First-principles data

Experimentally, AlCuSe2 (chalcopyrite, I-42d) has a density of 4.7 g/cm³. DFT-r2SCAN predicts that AlCuSe$_{2}$ (space group Pmn2$_{1}$) has a density of 4.728 g/cm³ and a mean distance to the nearest neighbour of 2.354 Å.
DFT-HSE06 predicts that LaBaTe$_{2}$F (space group P4/nmm) has a density of 5.475 g/cm³, a mean distance to the nearest neighbour of 2.908 Å, a lattice constant a of 4.577 Å, a lattice constant c of 15.94 Å and a mean distance from the Te site to its first shell of neighbours of 3.250 Å.
DFT-PBEsol gives CuLiCe$_{2}$O$_{2}$S$_{2}$ (space group P2$_{1}$/m) a density of 5.934 g/cm³, a mean distance to the nearest neighbour of 2.335 Å, a lattice constant a of 7.696 Å, a lattice constant b of 3.854 Å, a lattice constant c of 8.431 Å and a β of the conventional cell of 90.17 °.
DFT-r2SCAN gives VSi$_{2}$C$_{3}$ (space group Cm) a density of 3.653 g/cm³, a mean distance to the nearest neighbour of 1.895 Å, a lattice constant a of 16.30 Å, a lattice constant b of 3.112 Å, a lattice constant c of 5.128 Å and a β of the conventional cell of 90.16 °.